Calculated properties

Zr diffusion along the coincidence interface of Cu(001) with TiN(001), matched at 13:9 surface cells, rotated by 33.7°, TiN strained by 1.5% and 1.5% | r2SCAN meta-GGA (remark: this method missed its lab check; an idealized interface) | Q = E_f + Em along [110] (E_f = 0 if no defect must form) 1.77 eV | Q = E_f + Em along [-110] (E_f = 0 if no defect must form) 1.77 eV
migration of C atoms through the bulk ruthenium lattice | DFT (PBEsol) (remark: the same calculation in r2SCAN missed its lab check) | total activation energy for diffusion 1.58 eV